crystal	symmetry	system	theory	remark	result
amorphous In-Zn mixed oxide with a molar In-to-Zn ratio of 1:3	-	O atom (bonded to 2 In and 2 Zn; 3.26 Å from the defect) at an O vacancy (charge +2; the missing O was bonded to 1 In and 3 Zn; nearest metals Zn at 2.0 Å, Zn at 2.3 Å, In at 2.6 Å, Zn at 2.7 Å and Zn at 3.3 Å)	LAK on r²SCAN geometries	such values missed their lab check; a learned potential made the glass; the sign means little, as η is near 1	C_Q (e²qQ/h) of ¹⁷O -3.45 MHz
bare amorphous HfO2 surface	-	ligand transfer O* + SF4 → O-SF3* + F*, which hands F to a top Hf atom (originally bonded to 5 O), 1.19 nm² supercell	HSE06-D3(BJ)//r²SCAN+rVV10	not checked against measurements; one patch of a glass that a learned potential made	reaction energy ΔEr from the isolated reactants to the product -2.74 eV
clean silicon (111) surface with a 2×2 array of adatoms	-	reaction SiH4(g) → SiH3* + H* (dissociative adsorption; SiH3 goes to the Si rest atom and H to the Si adatom) at an adatom and the nearest rest atom (bare Si and bare Si), 1.54 nm² supercell	r²SCAN+rVV10	-	d(Si–Si) at the TS (bond formed) 2.67 Å; d(H–Si) at the TS (bond formed) 1.86 Å; d(Si–H) at the TS (bond cleaved) 1.68 Å; lower bound on the imaginary frequency of the transition state 364 cm-1
3C-SiC	F-43m	ruthenium atom occupying a silicon lattice site, uncharged defects, concentration 1×10^20 cm^-3	r²SCAN + T-matrix and Boltzmann transport	this method missed its lab check	average rate of phonon scattering by defects at 2 THz 0.73 ns⁻¹; average rate of phonon scattering by defects at 3 THz 8.4 ns⁻¹; average rate of phonon scattering by defects at 4 THz 230 ns⁻¹; average rate of phonon scattering by defects at 6 THz 87 ns⁻¹; average rate of phonon scattering by defects at 8 THz 66 ns⁻¹; average rate of phonon scattering by defects at 12 THz 73 ns⁻¹
free-standing (111)-cut slab of CaF₂-type CeO2 (Fm-3m) containing 5 cation planes	-	1 NH3 adsorbed on each surface per 51 Å² cell	r²SCAN+rVV10	not checked against measurements; sensitive to the arrangement of H; the k-mesh can miss a band edge	ionisation energy I (mean of top and bottom faces) 5.37 eV; electron affinity averaged over both surfaces 3.24 eV; theoretical energy gap (counting any surface states) 2.1 eV
gas-phase silyl group transfer between HfCl4 and SiH4 producing Hf(SiH3)Cl3 and HCl	-	-	PW6B95-D3(BJ)//ωB97X-D3(BJ)	not checked against measurements; the saddle lies below the separated products	activation enthalpy ΔH‡ at 298 K for the singlet pathway from isolated reactants 194.1 kJ mol⁻¹
Al	Fm-3m	free-standing 0.42 nm thick (110) film, number of atomic layers N = 3	RPBE on rescaled r²SCAN geometries	-	DOS at EF 0.456 states/(eV atom)
the gas-phase dissociative ionization e⁻ + Se(SiH3)Cl → Se(SiH3) + Cl⁺ + 2 e⁻	-	-	B2GP-PLYP-D3(BJ)//ωB97X-D3(BJ)	not checked against measurements	thermochemical threshold Eth(0 K) 15.36 eV
In-Ga-Zn oxide (amorphous, 2:2:1 metal atomic ratio)	-	O atom (bonded to 2 Ga and 1 Zn; 3.79 Å from the defect) at interstitial H (charge -1; as H on metal; nearest metals Zn at 1.6 Å, In at 2.0 Å, In at 3.3 Å, Ga at 3.4 Å and In at 3.6 Å)	HSE06 on r²SCAN geometries	such values missed their lab check; a learned potential made the glass; usually not the lowest form at this charge; includes a lasting rearrangement of the glass	C_Q (e²qQ/h) of ¹⁷O 5.44 MHz
low-density a-InGaZnO4 (5.53 g/cm³) with interstitial H	-	charge: +1, geometry: hydroxyl, O–Zn: 2.05 Å, O–In: 2.12 Å, H to next O: 2.5 Å	r2SCAN meta-GGA	a learned potential made the glass; this method's wavenumbers just missed their lab check	ν_O-H (harmonic) 3744 cm-1; bond length d(O-H) 0.967 Å; q_Bader(H) 0.57 e
Mo substituting for Al at the Σ5 (210)[001] symmetric tilt grain boundary in L12 Al3Sc	-	0.89 solute atoms per nm²	r2SCAN meta-GGA	not checked against measurements	segregation energy at the most favorable site relative to the corresponding bulk Al3Sc site, negative if segregating -0.85 eV
gaseous MoOCl(NH2)	-	name: amidochlorooxomolybdenum	CCSD(T)//ωB97X-D3(BJ)	not checked against measurements; a ground state's spin is unsure	vertical ionisation energy (VIE) 8.31 eV; adiabatic ionization energy 7.98 eV; EA (vertical) 1.32 eV; adiabatic electron affinity EA_ad 1.61 eV
Cl-covered Pd(110) at a coverage of 2.3 Cl atoms/nm², starting from the clean surface	-	0.86 nm² supercell	r²SCAN+rVV10	its electronic state is in doubt; r2SCAN+rVV10's magnetism here may be an artefact	mean QTAIM (Bader) atomic charge of added Cl bonded to 2 Pd -0.45 e; r(Cl-Pd), average bond length for added Cl atoms bonded to 2 Pd 2.412 Å
amorphous In-Ga-Zn oxide (In:Ga:Zn = 1:3:2)	-	H atom (neighbours Ga at 1.60 Å (which has 3 O), Zn at 2.04 Å (5 O), Zn at 2.11 Å (4 O); nearest O at 2.48 and 2.58 Å; H at 2.25 Å) at an O vacancy holding two H (charge 0; as two H on metals; the missing O was bonded to 1 Ga and 3 Zn; nearest metals Ga at 1.8 Å, Zn at 2.0 Å, Zn at 2.2 Å, Zn at 2.2 Å and Ga at 3.0 Å)	r2SCAN meta-GGA	such values missed their lab check, which had only other elements; a learned potential made the glass	quadrupolar coupling C_Q(²H) 0.061 MHz; EFG asymmetry parameter η 0.46
isolated W⁰–Tl⁰ atom pair	-	most stable electronic state found, E = 0 for the dissociated atoms	scalar-relativistic ωB97M-V	not checked against measurements	energy relative to the separated atoms at R = 0.45 Å 7880.3 eV; energy relative to the separated atoms at R = 0.5 Å 5492.6 eV; energy relative to the separated atoms at R = 0.6 Å 2821.3 eV; energy relative to the separated atoms at R = 0.7 Å 1566.8 eV; energy relative to the separated atoms at R = 0.8 Å 909.6 eV; energy relative to the separated atoms at R = 0.9 Å 546.8 eV
monoclinic (P21/c) Hf0.5Zr0.5O2 with Ce on 6.25% of the cation sites	-	clamped to the polar phase's (001) plane at -3% biaxial strain, in its own lowest orientation, one quasi-random Hf15Zr15Ce2O64 cell	r²SCAN+rVV10	not checked against measurements	energy above the polar Pca2_1 film -14.6 meV per formula unit
reaction Ru(Cp)* + O* → Ru* + cyclo[CH(O)CHCHCHCH]* on Ru(10-15)	-	-	harmonic transition-state theory on optB88-vdW//rev-vdW-DF2	the same calculation in rev-vdW-DF2 missed its lab check on barriers; the saddle is only one stage's, and another may be higher; the barrier may be far too high, as the path may not begin at the reactant's lowest pose; DFT didn't follow the whole path	log10 of the site-normalized forward rate constant in s⁻¹ at unit coverages, 200 °C -12.0; log10 of the site-normalized forward rate constant in s⁻¹ at unit coverages, 300 °C -7.6; log10 of the site-normalized forward rate constant in s⁻¹ at unit coverages, 400 °C -4.6; log10 of the reverse rate constant in s⁻¹ at 300 °C, per site at unit coverages 8.0
β-Si3N4	P63/m	complex formed by a carbon atom occupying a silicon lattice site and an aluminum atom occupying a silicon lattice site, charge 0, spin 1/2, about C1 symmetry, nucleus: Si with 4 N at 1.72 to 1.74 Å, 1.72 Å from the atom with the most spin, the lower in isotropic coupling's size of 2 such	DD-PBE0 on HSE06 geometries	the isotropic part lacks core polarization	isotropic hyperfine constant a(²⁹Si) 29.7 MHz; ²⁹Si anisotropic hyperfine parameter b (with A∥ = a + 2b) -0.77 MHz
In2O3 (amorphous)	-	In atom (bonded to 6 O at 2.10 to 2.32 Å), defect-free, melt-quenched sample 4	r2SCAN meta-GGA	such values missed their lab check, which had only other elements; a learned potential made the glass	¹¹⁵In quadrupolar coupling constant C_Q 185 MHz; EFG asymmetry parameter η 0.72
gas-phase dissociation TaEtCl3 → TaCl3 + C2H5	-	-	ωB97M-V//ωB97X-D3(BJ)	not checked against measurements; a ground state's spin is unsure; spin-contaminated	bond dissociation energy at 0 K 2.65 eV
cleavage of the CFBr2–H bond in gas-phase CHFBr2	-	-	B2GP-PLYP-D3(BJ)//ωB97X-D3(BJ)	not checked against measurements	bond dissociation energy at 0 K 4.02 eV
bcc Ta(110) / Al-terminated θ-CuAl2(110) junction	-	layers listed bottom to top, 10:4 commensurate supercell, up to 1.4% strain, close-packed directions misaligned by 3° between successive crystals	r2SCAN meta-GGA	this method missed its lab check; an idealized interface; a lower structure may exist	interfacial work of adhesion, CuAl2 overlayer on Ta 3.17 J/m2
oxygen interstitial (O_i) in amorphous Ga-Zn oxide with Ga:Zn = 1:2	-	where, in charge state 0, a peroxide bond joins an O bound to Ga (1.95 Å) and Zn (2.07, 2.25 Å) with an O bound to Zn (2.07, 2.09 Å), EF at the conduction band bottom, referenced to half the energy of O2	HISS	a learned potential made the glass; not checked against measurements, and a related check on crystals missed; a single hole may be bound too weakly; one site in one model	E^f (q = -1) -1.00 eV
Ti	P63/mmc	randomly placed interstitial C atoms, 12.0 defects per 100 lattice sites	r²SCAN on PBEsol geometries	-	DOS at EF 0.77 states/(eV atom)
bilayer van der Waals heterostructure of CdBr2 on InSe with parallel AbbA CaB stacking	-	sites labeled bottom to top, uppercase for anions and lowercase for cations, strained to the same lattice parameter	rev-vdW-DF2	not checked against measurements	electrostatic potential of the top vacuum region relative to the bottom one 74.8 mV; frequency of the shearing vibration between rigid layers 13.1 cm-1; out-of-plane rigid-layer mode frequency 24.1 cm-1
bare W(110)	-	reaction [C7H5O]* + Hf(NMe2)4 → NMe2* + [C7H5O]Hf(NMe2)3* (Hf(NMe2)4 = tetrakis(dimethylamido)hafnium) at a full inhibitor layer of benzaldehyde (bound by benzaldehyde → C7H5O* + ½ H2; 2.0 per nm²), 1.48 nm² cell	r²SCAN+rVV10	an unconfirmed saddle	Bader charge of the reacting W atom at the transition state 0.20 e; Bader charge of the reacting O atom at the transition state -1.22 e; Bader charge of the reacting Hf atom at the transition state 2.48 e; Bader charge of the reacting N atom at the transition state -1.17 e
reaction Ti(CH3CH(CH3)O)4* + H* → Ti(CH3CH(CH3)O)3* + CH3CH(CH3)OH* on Si-terminated C54-TiSi2(111)	-	-	rev-vdW-DF2	this method puts whole depositions too far uphill	ΔE of reaction with adsorbates at infinite separation 0.69 eV
Ge	Fd-3m	Zr on Ge's site at the extrinsic stacking fault on (111), charge 0, relative to its site in the bulk	PBEsol on rescaled r²SCAN geometries (VASP)	not checked against measurements; a lower structure may be missing	site energy at 1.2 Å from the fault center (cubic stacking) -0.492 eV; E_site at d = 2.0 Å from the fault center (hexagonal layer) 0.150 eV
Ge_2O≡Ge dangling bond near the Ge(001)/Al2O3 interface	-	0.9 Å into the Ge from interface 1, the upper (001) face of Ge against Al2O3, total charge +1, reaction: Ge-H + H in a bond of the channel → bare Ge + H2	HISS + transition-state theory with a kT/h prefactor	one path at one site in one model; the bonds that change differ from those named; not checked against measurements	log10 of the zero-point-energy-corrected forward reaction frequency in Hz (s⁻¹) at 125 °C 0.6; log10 of the zero-point-energy-corrected forward reaction frequency in Hz (s⁻¹) at 400 °C 5.9
C at the coincidence interface of Cu(111) with Ta-terminated rock-salt TaN(111)	-	most stable site, one solute atom per 0.72 nm², matched at 13:9 surface cells, rotated by 13.9°, TaN strained by -2.3% and -2.3%	r2SCAN meta-GGA	an idealized interface, with no sites tried inside the TaN; the partner has distorted	distance from the C solute to the nearest Cu atom 1.93 Å; distance from the C solute to the nearest Ta atom 2.09 Å; Bader charge of solute C -1.45 e; site volume of the C solute from Voronoi tessellation 9.0 Å3
gas-phase reaction TaCl4(NEtMe) → TaHCl4 + MeN=CHMe	-	-	r²SCAN-D4//PBE0-D3(BJ)	not checked against measurements; the saddle lies below the separated products	one-step enthalpy of the transition state relative to the reactants at 298 K 152.3 kJ mol⁻¹
Cu(111) (clean surface)	-	reaction RuO4 → RuO4* (between the inhibitors) at a full inhibitor layer of butanoic acid (bound by nPrCOOH → C4H7O2* + ½ H2; 6.1 per nm²), surface cell area 1.48 nm²	rev-vdW-DF2//r²SCAN+rVV10	not checked against measurements; the inhibitors move aside, over an unknown barrier	ΔE, separated reactants → adsorbed products -0.98 eV